Simulation summary

Pd2Ni [I4/mmm], spin-restricted by r²SCAN => volume 13 Å³ per atom
NbAlF3 [Pm-3m] by GGA-PBEsol => volume 15 Å³ per atom
In2Ga3Al3As8 [P3m1], ε_biax = -1.6% in the (10-10) plane by r²SCAN => volume 24 Å³ per atom
Cu2ZnSnO4 [P1] by r²SCAN => mean electron effective mass 0.50 electron masses
Au4B [R-3m] by WC => density of states within about 0.2 eV of the Fermi level 0.335 states/eV per atom
Ti3NbC2N2 [R3m], -4.5% uniaxial strain along [11-20] by HSE => density of states within about 0.2 eV of the Fermi level 0.277 states/eV per atom, energy relative to the unstrained cell 33.43 meV/atom, uniaxial stress, positive in tension -24.15 GPa
MoPd12 [Im-3] by PET-OMat-S (machine-learned potential) => bulk modulus 154 GPa
Ba3PbS4 [P4/mmm] by PET-OMat-S (machine-learned potential) => lowest optical phonon at the zone centre (negative if imaginary) -94.94 cm⁻¹
ZnTe [P6422], at 4 GPa by HSE => lattice constant a 4.211 Å, lattice constant c 9.552 Å, density 6.554 g/cm³, mean distance to the nearest neighbour 2.640 Å, shortest distance from Zn to its first shell of neighbours 2.640 Å, longest distance from Zn to its first shell of neighbours 2.640 Å [observed: ZnTe (zincblende, F-43m) at ambient pressure: density = 5.7 g/cm³]
SrTlB2O6 [R-3] by GGA-PBEsol => density 5.258 g/cm³, mean distance to the nearest neighbour 1.572 Å, lattice constant a 5.059 Å, lattice constant c 17.51 Å, mean distance from the Tl site to its 6 nearest neighbours 2.244 Å
W2VSnS8 [Imm2], ε_biax = -2.25% in the (010) plane by HSE12s => net magnetic moment 0.1 μB per atom
MgHg3STe3 [R3m] by LDA => volume 31 Å³ per atom
Sr2SiGeH12 [R-3m], ε_biax = +2.4% in the (0001) plane, all other strains zero by HSE (remark: doubtful) => hole mass (harmonic mean over directions) 0.728 m_e
Hf7Si [I4/mmm] by GGA-PBEsol => formation energy 0.0 eV per atom
CrAu4 [I4/m] by LDA => net magnetic moment 0.7 μB per atom
cubic tantalum carbide, ε_biax = -3.6% in the (111) plane by GW (G0W0 from PBEsol) => calculated band gap 0.0 eV
Ti2Rh2Co2ZnAl [P-4m2], P-4m2 order with 67% unlike pairs by r²SCAN => calculated band gap 0.0 eV
BaMgCu5P2 [P4/mmm] by MACE-MPA-0 (machine-learned potential) => formation energy -0.4 eV per atom
HfNb2Cu [P4/mmm], at the lattice parameters of HfZr2Cu by GGA-PBEsol => mean distance to the nearest neighbour 2.887 Å, mean distance from the Nb site to its 13 nearest neighbours 3.056 Å
InBiTe [Pnma] by GGA-PBEsol => lattice constant a 17.13 Å, lattice constant b 4.459 Å, lattice constant c 5.219 Å, density 7.522 g/cm³, mean distance to the nearest neighbour 2.868 Å
GaAlN2 [Pmm2] by GGA-PBEsol => volume 11 Å³ per atom
Pb5STe4 [R-3m] by AK13 => calculated smallest direct gap 1.555 eV
Pb8SSe7 [P-6m2] by PET-OMat-S (machine-learned potential) => volume 36 Å³ per atom
Hf2Al2C3 [C2/m] by LAK (remark: doubtful: it includes the strain energy of another functional's geometry) => formation energy -0.5 eV per atom
NiCo6Ag [P4/mmm] by LDA => formation energy 0.2 eV per atom
zeta-FeZn13 by HSEsol => calculated band gap 0.0 eV
Si2H2Cl4 [P21/c], at 3 GPa by HSE06+D3 => calculated band gap 5.7 eV
higher manganese silicide Mn4Si7 by AM05 => hole mass (harmonic mean over directions) 1.869 m_e
C10H7Sb3 [P-1] by r²SCAN+rVV10 (remark: doubtful) => mean electron effective mass 0.62 electron masses
Sr4PbSe5 [I4/mmm] by HSE => calculated band gap 1.8 eV
Sr2MgNbO6 [C2/m] by MACE-MPA-0 (machine-learned potential) => lowest optical phonon at the zone centre (negative if imaginary) 49.25 cm⁻¹
Cs2Cu2Cd2Se3S [Cm] by GGA-PBEsol => hole mass (harmonic mean over directions) 1.063 m_e